Crystal  Symmetry  System  Functional  Remark  Result
orthorhombic Pt5Rh  Cmmm, orthorhombic  -  PBEsol  -  compression modulus 289 GPa
tetragonal AlHfIr2Y  I-4m2, tetragonal  lattice parameters set to YTiIr2Al values  MACE-MPA-0 (machine-learned potential)  -  lowest zone-center optical phonon frequency (negative if imaginary) 94.71 cm-1
rhombohedral Cd4HgSTe4  R3m, rhombohedral  -  Stillinger-Weber (force field)  -  C44 19.04 GPa; Poisson's ratio (Hill) 0.301; longitudinal sound velocity vl (polycrystalline) 3.452 km s⁻¹; polycrystalline transverse sound velocity 1.842 km s⁻¹; Debye temperature from elastic constants 193.1 K
orthorhombic AlZn3  Cmmm, orthorhombic  -  AM05  -  V/N 14.2 Å^3/atom
LiScPtSn  F-43m  -  TPSS  -  computed direct gap Eg,dir 1.386 eV
rhombohedral Al2NP  R3m, rhombohedral  -3.6% equibiaxial strain in (0001), other strain components zero  r2SCAN+rVV10  -  strain energy per atom 36.42 meV per atom; average in-plane stress (tensile positive) -11.10 GPa
rhombohedral AgIO2Sr2  R-3m, rhombohedral  -  DSH  -  computed Eg 4.64 eV
monoclinic Li2ScSe4Y  P2/m, monoclinic  -  PBEsol  -  ΔEf -1.66 eV atom⁻¹
monoclinic Ca3F3P  P21/m, monoclinic  -  SevenNet-0 (machine-learned potential)  -  lowest zone-center optical phonon frequency (negative if imaginary) -64.82 cm-1
tetragonal S2Ti  P42/mnm, tetragonal  pressurized to 6 GPa  PBEsol  without LO-TO splitting  ω_max(Γ) 438 cm-1
cubic CaPb3  Pm-3m, cubic  -  rSCAN  -  near-Fermi-level density of states (DOS, window half-width ≈ 0.4 eV) 0.421 states/eV per atom
rhombohedral Bi2CaCu4  R-3m, rhombohedral  -  r2SCAN+SOC  -  ΔEf -0.07 eV atom⁻¹
InGeTe2  R-3m  +1% uniaxial strain along [1-100], other dimensions held  LDA  without LO-TO splitting  ω_max(Γ) 148 cm-1
orthorhombic Ag3Al2GaLi3Sc3  Imm2, orthorhombic  -  HSE06  doubtful: the gap is so narrow that the bands may be crossed or inverted  computed direct gap Eg,dir 0.170 eV
tetragonal Ca2O4Ti  I4/mmm, tetragonal  -  HSE06  -  computed Eg 3.47 eV
monoclinic H6LiNa3Rb2  C2, monoclinic  -  PBEsol  -  compression modulus 18 GPa